{"compound": "initially bare TiN(100), after adding 8.4 Cl per nm²", "system": "one impact of a neutral 25 eV Ar atom, incident along the normal, on a line that passes 1.36 Å from Cl 2.2 Å above the top and 1.01 Å from N 0.3 Å below the top, slab at 0 K", "method": "r2SCAN molecular dynamics", "remark": "not checked against measurements; one trajectory, not a mean", "number of slab bonds broken and not re-formed between the remaining atoms after relaxation": 2, "newly formed bond count in the slab among the atoms that remain, after relaxation": 2}
{"compound": "Si(111), with one H on each top Si atom, after 7.8 exchanges per nm² of H for F", "system": "one impact of a neutral 25 eV Ar atom, incident along the normal, aimed at a point 0.1 Å from the highest Si atom, on a line that passes 0.10 Å from F 1.6 Å above the top and 0.10 Å from Si at the top, slab at 0 K", "method": "r2SCAN molecular dynamics", "remark": "not checked against measurements; one trajectory, not a mean", "number of slab bonds broken and not re-formed between the remaining atoms after relaxation": 5, "newly formed bond count in the slab among the atoms that remain, after relaxation": 8}